DFT results

When Tl4MgU3Te8 (R-3m) is calculated with r2SCAN+rVV10, the sizes of spin moments (with spin-orbit coupling, U) is 2.43 μB and the net spin moment (with spin-orbit coupling) is 7.70 μB per formula unit. We ran r²SCAN on Li3Mg2ReO6 (C2/m) and found that its sizes of spin moments (with spin-orbit coupling, Re) is 0.89 μB. We ran r2SCAN+rVV10 on CuNpBr6 (C2) and found that its sizes of spin moments (with spin-orbit coupling, Cu) is 0.45 μB and its sizes of spin moments (with spin-orbit coupling, Np) is 2.74 μB. We ran r²SCAN on Hf6Co7Ga16 (Fm-3m) and found that its sizes of spin moments (with spin-orbit coupling, Co) is 0.63 μB and its net spin moment (with spin-orbit coupling) is 3.83 μB per formula unit. When MnAm6Si2S14 (P3) is calculated with r²SCAN, the sizes of spin moments (with spin-orbit coupling, Mn) is 3.80 μB, the sizes of spin moments (with spin-orbit coupling, Am) is 5.77 μB and the net spin moment (with spin-orbit coupling) is 40.05 μB per formula unit. We ran r2SCAN+U on Cs2TlCoF6 (Immm) and found that its sizes of spin moments (with spin-orbit coupling, Co) is 3.13 μB. When PbCu2(SeO3)3 (P-1) is calculated with r²SCAN, the sizes of spin moments (with spin-orbit coupling, Cu) is 0.66 μB. When Fr2RhO3 (Cmcm) is calculated with r2SCAN+rVV10, the sizes of spin moments (with spin-orbit coupling, Rh) is 0.42 μB. When Tl2PbCuCl6 (I4mm) is calculated with r2SCAN+rVV10, the sizes of spin moments (with spin-orbit coupling, Cu) is 0.18 μB. When Nb4VIr5 (P4/mmm) is calculated with r²SCAN, the sizes of spin moments (with spin-orbit coupling, V) is 0.79 μB. When Zr2Fe2Ir2GaAl (P-4m2) is calculated with r²SCAN, the sizes of spin moments (with spin-orbit coupling, Fe) is 2.56 μB. When Fr2NiI4 (P21/m) is calculated with r2SCAN+U+rVV10, the sizes of spin moments (with spin-orbit coupling, Ni) is 1.58 μB. When Na3Pd3IrO8 (C2/m) is calculated with r²SCAN, the sizes of spin moments (with spin-orbit coupling, Ir) is 0.66 μB. We ran r2SCAN+rVV10 on K2U2VSe6 (C2/m) and found that its sizes of spin moments (with spin-orbit coupling, U) is 1.97 μB, its sizes of spin moments (with spin-orbit coupling, V) is 2.38 μB and its net spin moment (with spin-orbit coupling) is 6.78 μB per formula unit. When MnCoRhSb (F-43m) is calculated with r²SCAN, the sizes of spin moments (with spin-orbit coupling, Mn) is 3.88 μB, the sizes of spin moments (with spin-orbit coupling, Co) is 1.61 μB, the sizes of spin moments (with spin-orbit coupling, Rh) is 0.53 μB and the net spin moment (with spin-orbit coupling) is 6.00 μB per formula unit. We ran r²SCAN on RbKPuO4 (Cmcm) and found that its sizes of spin moments (with spin-orbit coupling, Pu) is 1.63 μB. We ran r2SCAN+U on LiPbMnCl6 (P-31c) and found that its sizes of spin moments (with spin-orbit coupling, Mn) is 4.07 μB and its net spin moment (with spin-orbit coupling) is 4.00 μB per formula unit. We ran r²SCAN on SrPa2PuO8 (I-4m2) and found that its sizes of spin moments (with spin-orbit coupling, Pu) is 3.47 μB and its net spin moment (with spin-orbit coupling) is 3.85 μB per formula unit. We ran r²SCAN on Mn2Pd9Sn (P4/mmm) and found that its sizes of spin moments (with spin-orbit coupling, Mn) is 4.17 μB and its net spin moment (with spin-orbit coupling) is 9.59 μB per formula unit. We ran r2SCAN+rVV10 on RaPuCl6 (R-3) and found that its sizes of spin moments (with spin-orbit coupling, Pu) is 3.67 μB and its net spin moment (with spin-orbit coupling) is 3.84 μB per formula unit. We ran r2SCAN+rVV10 on Ce3MnBi5 (P63/mcm) and found that its sizes of spin moments (with spin-orbit coupling, Ce) is 0.98 μB, its sizes of spin moments (with spin-orbit coupling, Mn) is 4.19 μB and its net spin moment (with spin-orbit coupling) is 6.97 μB per formula unit. We ran r2SCAN+rVV10 on RbAmS4 (P4/nbm) and found that its sizes of spin moments (with spin-orbit coupling, Am) is 5.74 μB and its net spin moment (with spin-orbit coupling) is 5.84 μB per formula unit. We ran r2SCAN+U+rVV10 on Tl2MnI2Br2 (C2/m) and found that its sizes of spin moments (with spin-orbit coupling, Mn) is 4.50 μB. When KPuO(AsO4) (C2/c) is calculated with r²SCAN, the sizes of spin moments (with spin-orbit coupling, Pu) is 3.30 μB and the net spin moment (with spin-orbit coupling) is 3.86 μB per formula unit. When K3Ce3ThSe8 (R-3m) is calculated with r2SCAN+rVV10, the sizes of spin moments (with spin-orbit coupling, Ce) is 1.00 μB and the net spin moment (with spin-orbit coupling) is 0.99 μB per formula unit. We ran r2SCAN+rVV10 on TlBiCuCl6 (C2) and found that its sizes of spin moments (with spin-orbit coupling, Cu) is 0.57 μB. When YbWN3 (C2/c) is calculated with r²SCAN, the sizes of spin moments (with spin-orbit coupling, Yb) is 0.77 μB. When TlCuF3 (I4/mcm) is calculated with r2SCAN+U, the sizes of spin moments (with spin-orbit coupling, Cu) is 0.78 μB. We ran r²SCAN on TiFe4Au (F-43m) and found that its sizes of spin moments (with spin-orbit coupling, Ti) is 1.16 μB, its sizes of spin moments (with spin-orbit coupling, Fe) is 2.71 μB and its net spin moment (with spin-orbit coupling) is 9.08 μB per formula unit. When LiAmS2 (R-3m) is calculated with r²SCAN, the sizes of spin moments (with spin-orbit coupling, Am) is 5.66 μB and the net spin moment (with spin-orbit coupling) is 5.84 μB per formula unit. When LaRhSb2 (P4/nmm) is calculated with r2SCAN+rVV10, the sizes of spin moments (with spin-orbit coupling, Rh) is 0.32 μB and the net spin moment (with spin-orbit coupling) is 0.33 μB per formula unit. When Mn2PtZn (F-43m) is calculated with r²SCAN, the sizes of spin moments (with spin-orbit coupling, Mn) is 3.89 μB and the net spin moment (with spin-orbit coupling) is 0.24 μB per formula unit.